DFT results

Formula; Space group; System; Theory; Remark; Net moment [μB/atom]
InCrGaF6; No. 5; -; DFT-r2SCAN; -; 0.44
Fe2PtNi3; No. 123; -2.4% biaxial strain in the (001) plane, other dimensions held; DFT-r2SCAN; -; 1.28
ZrMnTe4; P-3m1; on the lattice of TiMnTe4; r²SCAN+rVV10; -; 0.51
Ru2Pt2PdMn2Ni; C2/m; -; r²SCAN+rVV10; doubtful; 0.83
MnFePtNi5; No. 38; -; HSEsol; -; 1.44
DyPtSb; No. 119; -; PBEsol+SOC; -; 0.00
VCo; Pm-3m; -; DFT-PBEsol; -; 0.92
Mn3Co5Pt2; No. 156; -; DFT-r2SCAN; doubtful; 2.02
SbNiF6; No. 148; -; BLYP+SOC; -; 0.15
LiTiSe2; R-3m; on the lattice of LiCrSe2; DFT-HSE06; -; 0.25
Cr3Zn3O8; No. 166; spins 120° order; DFT-PBEsol; -; 0.00
TaWV2S8; No. 156; -; DFT (LDA); -; 0.10